Simulation summary

Compound; Symmetry; Case; Method; Remark; Result
gaseous OsH3; -; name: osmium trihydride; PBE0-D3(BJ)//ωB97X-D3(BJ); not checked against measurements; "ionization energy without geometry relaxation 8.66 eV; adiabatic ionisation energy 8.42 eV; vertical electron affinity EA_v 0.75 eV"
gaseous Zr(OEt)3; -; name: triethoxozirconium; ωB97X-D3(BJ); -; "center-to-ligand Zr-O separation 1.931 Å; smallest ∠(O–Zr–O) 119 °; θ_max(O–Zr–O) 120 °"
transition state of the gas-phase protolysis MoCp(CO)2(NO) + CH3OH → Mo(CH3O)(CO)2(NO) + CpH; -; singlet pathway; ωB97X-D3(BJ); -; "incipient H–C bond distance 1.32 Å; Mayer bond order of the forming H-C bond 0.56"
clean (111) facet of Cu; -; "reaction [C6H5S]* + Hf(NMe2)4 → NMe2* + [C6H5S]Hf(NMe2)3 (Hf(NMe2)4 = tetrakis(dimethylamido)hafnium) at a full inhibitor layer of benzenethiol (bound by PhSH → C6H5S* + ½ H2; 5.4 per nm²), less one molecule per cell,, at a gas pressure of 10 Pa, in a 1.48 nm² simulation cell"; transition-state theory on optB88-vdW//r2SCAN+rVV10; "not checked against measurements; a higher saddle may lie on the way; an inhibitor lifts off the surface, over an unknown barrier; from a constrained structure, not a true saddle; with estimated vibrations"; "Arrhenius activation energy referenced to the adsorbed state at 250 °C 2.01 eV; log10 of the rate constant from the adsorbed state in s⁻¹ at 250 °C -9.5; base-10 logarithm of the reverse rate coefficient in s⁻¹ at 250 °C 5.9; decadic logarithm of the reaction probability per incident molecule at 250 °C -21.6"
HfO₂ in the tetragonal P42/nmc structure with Sc replacing 6.25% of the cations, charge-balanced by vacancies on 1.56% of the O sites; -; epitaxially strained to the (111) plane of the polar phase at +2% biaxial strain, in its own lowest-energy orientation, single Hf₃₀Sc₂O₆₃ SQS; HSE06 on r2SCAN+rVV10 geometries; "not checked against measurements; the tetragonal cell is distorted, and is tetragonal only on average"; calculated bandgap energy (counting any defect levels) 5.7 eV
hexagonal lanthanum oxide; P-3m1, No. 164; substitutional Al impurity at the La site, charge +1, spin 1/2, about Cs symmetry, nucleus: Al with 4 O at 1.80 to 1.81 Å, part of the defect, 3.39 Å from the atom with the most spin; HSE06; -; "²⁷Al quadrupolar coupling constant 8.07 MHz; quadrupolar asymmetry parameter ηQ 0.14; ∫(ρ↑ − ρ↓) dV over the atom's Voronoi cell -0.003 electrons"
bare (100) face of TiN; -; "surface Ti atom (bonded to 5 N, and to C of the adsorbate; level with the adsorbate-free surface's top heavy atom; one of 2 alike) beside intact adsorbed hexafluorobutadiene, adsorbate coverage of 0.86 per nm²"; r2SCAN ΔSCF on r2SCAN+rVV10 geometries; "its lab check passed, but had no case like this; partly dissociated, with a bond stretched by over 18%; its calibration, in a metal, may not carry over; at best metastable, as a reacted form is lower"; Ti 2p3/2 core-level binding energy relative to EF (calibrated against one experimental peak) 454.92 eV
SiMe3(NMe2) adsorbed on bare cubic TaN(100), distorted; -; 0.65 intact molecules per nm²; r2SCAN+rVV10; "the thin slab distorts; the surface is metastable, as it has a lower form; at best metastable, as a reacted form is lower in r2SCAN+rVV10"; "length of the shortest adsorbate-to-surface N-Ta bond 2.46 Å; largest change in Si-N bond length on adsorption 0.084 Å; largest change in C-N bond length on adsorption 0.037 Å; largest change in C-H bond length on adsorption 0.011 Å"
bare CoSi2(111), ending in a Si-Co-Si trilayer; -; Cl atom (bonded to Si of the surface) of reacted MoCl5 (split into Cl3Mo (on Co and Si), Cl (on Co and Si) and Cl (on Si)), coverage 0.91 per nm²; r2SCAN ΔSCF on r2SCAN+rVV10 geometries; "its lab check passed, but had no case like this; other products may be lower"; Cl 2p3/2 core-level binding energy relative to EF (calibrated against one experimental peak) 198.30 eV
methyl-terminated amorphous SiO₂ with residual OH (2.8 Si-CH₃ and 1.4 OH per nm²), a model of SiOCH; -; reaction O-H* + Mo(NtBu)2(NMe2)2 → O-Mo(NtBu)2(NMe2)* + HNMe2 (Mo(NtBu)2(NMe2)2 = bis(tert-butylimido)bis(dimethylamido)molybdenum), at a gas pressure of 10 Pa, in a 1.45 nm² simulation cell; transition-state theory on HSE06-D3(BJ)//r2SCAN+rVV10; "not checked against measurements; one patch of a glass that a learned potential made; the slab may have a lower form"; "Arrhenius activation energy for product desorption into the gas phase at 250 °C 0.62 eV; log10 k_des (k_des in s⁻¹) for the gaseous product at 250 °C 12.3"
gas-phase dissociative electron attachment e⁻ + BH2(NEt2) → BH2⁻ + NEt2; -; -; CCSD(T)//ωB97X-D3(BJ); "not checked against measurements; a ground state's spin is unsure"; thermochemical threshold at 0 K 5.36 eV
aqueous [MoO2(C6H5O7)(OH)]²⁻; -; "octahedral, singlet, ligand bound by 1 alcohol O and 2 carboxyl O, protonated at carboxyl O; ligand, in any protonation state: citrate"; B3LYP-D4/C-PCM with 12 explicit outer waters; -; "mean bond length from Mo to the ligand's alcohol O 1.966 Å; average distance from molybdenum to the coordinated carboxyl oxygen 2.282 Å; average Mo–O distance to the oxo ligands 1.719 Å; mean Mo–O(hydroxo) distance 1.904 Å; number of H-bonds donated to outer-shell waters 1; number of H-bonds accepted from outer-shell waters 9"
freestanding anatase (I41/amd) TiO₂ (112) slab with 3 cation layers; -; without adsorbed species; LDA on r2SCAN+rVV10 geometries; not checked against measurements; "surface formation energy (mean of both faces) 1.1 J/m²; magnitude of the vacuum-level step across the film 0.00 eV"
corundum (alumina); -; W in an interstitial position, ground-state structure at each charge state q; r2SCAN; "the same atoms are lower as another defect; a doubtful state; not checked against measurements"; "charge-state transition level (4+/2+) referenced to the VBM 2.57 eV; pressure coefficient of the (+4/+2) transition level relative to the valence band maximum -13 meV/GPa; pressure coefficient of the (+4/+2) transition level relative to the conduction band, as depth below the CBM 63 meV/GPa"
β-Si3N4(0001) with 6.0 NH2 and 6.0 NH per nm²; -; reaction N-H* + MoF6 → N-MoF5* + HF (first ligand exchange), 1.50 nm² cell; r2SCAN+rVV10; other bonds change too; length of the newly formed Mo-N bond in the product 1.77 Å
clean (111) facet of Cu₂O; -; ordered monolayer of the thiol C11H25NS (R-SH → RS* + H*, R = 11-aminoundecyl, H* on a surface anion), coverage 4.84 molecules nm⁻², 3 per surface cell; BEEF-vdW on rev-vdW-DF2 geometries; "this kind of calculation missed its lab check; such changes were mostly too negative; a non-stoichiometric surface may be more stable; the molecules pull a cation off the surface, and may etch it"; surface-dipole contribution to the work function change on coating (vacuum-level step, no band bending) -1.49 eV
NbAs (niobium arsenide); I4₁md, No. 109; substrate-free layer, 0.59 nm thick, parallel to the (001) plane, asymmetric slab of 4 atomic layers, ordered Cl adlayer (8.3 atoms/nm²) on the Nb-terminated top surface; PBEsol on rescaled r2SCAN geometries; -; electronic density of states D(EF) per atom of the conducting material 0.704 states/(eV atom)
hydroxylated m-ZrO₂(-111) surface (4.5 bridging OH/nm²); -; "reaction O-H* + HfCl4 → O-HfCl3* + HCl at a full inhibitor layer of (dimethylamino)trimethylsilane (bound by SiMe3(NMe2) + H* → SiC3H9* + C2H7N; 3.0 per nm²), less one molecule per cell,, surface cell area 1.33 nm²"; ωB97M-V//r2SCAN+rVV10; not checked against measurements; "energy of the transition state with respect to the separated reactants -1.77 eV; activation barrier from the adsorbed state 0.83 eV; change in transition-state energy due to the inhibitor (inhibited − uninhibited, most favorable site on each) 0.63 eV; E(adsorbed products) − E(separated reactants) -2.17 eV; reaction energy between isolated reactants and isolated products -1.89 eV"
non-crystalline Al₂O₃ layer over a non-crystalline InGaZnO₄ underlayer; -; model's 5 O atoms bonded to two Ga and one Zn in the amorphous InGaZnO4 in a stack; PBEsol on HSE06 geometries; "atoms' shifts narrowly missed their lab check; one small model of the interface"; "mean O 1s chemical shift (initial state) from the average binding energy in the bulk-like region of the amorphous InGaZnO₄ -0.08 eV; initial-state O 1s XPS shift (minimum, referenced to the average peak position inside the amorphous InGaZnO₄ film) -0.21 eV; maximum O 1s binding-energy shift in the initial-state approximation, referenced to the mean in the amorphous InGaZnO₄ interior 0.04 eV"
SrCu₂As₂; I4/mmm, No. 139; r2SCAN-optimized geometry; HSE06; -; "G/A (ballistic) across (001) 0.264 ×10¹⁵ S/m²; G/A (ballistic) across (100) 0.336 ×10¹⁵ S/m²; G/A (ballistic) across (110) 0.341 ×10¹⁵ S/m²; G/A (ballistic) across (101) 0.326 ×10¹⁵ S/m²; G/A (ballistic) across (111) 0.337 ×10¹⁵ S/m²"
gas-phase DEA channel Rh(SiH₃)(CO) + e⁻ → Rh(CO)⁻ + SiH₃; -; -; CCSD(T)//ωB97X-D3(BJ); "not checked against measurements; some of this molecule's thresholds have a large triples correction"; thermochemical threshold at 0 K 1.52 eV
amorphous hydrogenated silicon carbide (a-SiC:H) containing 42 at.% hydrogen (Si₄₀C₄₄H₆₀ model); -; reaction Si-Si + H2O → Si-OH + H-Si of one molecule with one Si-Si bond, at one 2.49 Å bond picked for a low product, with the attacked Si bonded to 1 H, 2 C and 1 Si, and the leaving Si to 3 C and 1 Si at angles of 98°, 107° and 135° to the bond; r2SCAN on r2SCAN+rVV10 geometries; "barely checked against measurements; the glass is a bond-switching model; probably about 0.2 eV too low, to judge by coupled cluster on molecules"; "TS energy (relative to the isolated molecule and bare glass) 1.85 eV; ΔE‡ relative to the molecule's lowest minimum beside the bond 1.92 eV"
gaseous P(tBu)Cl2⁺; -; doublet, cation of: (tert-butyl)dichlorophosphine; ωB97X-D3(BJ); -; "net Hirshfeld charge on the P atom 0.43 e; q_Hirshfeld(tBu) 0.31 e; Hirshfeld net atomic charge on each chlorine 0.13 e; unpaired spin population on phosphorus from Hirshfeld analysis 0.58; Hirshfeld spin population on the tert-butyl ligand 0.15; Hirshfeld spin population per Cl atom 0.14"
non-crystalline HfO₂ with 6.7 surface OH groups per square nanometer; -; inhibitor layer of iodoethane (bound by EtI → C2H5* + I*), 1.19 nm² slab cell, inhibitor loading 0.8 molecules/nm²; r2SCAN+rVV10; one patch of a glass that a learned potential made; "highest occupied level of the slab relative to vacuum -5.60 eV; LUMO energy of the slab relative to the vacuum level -1.94 eV"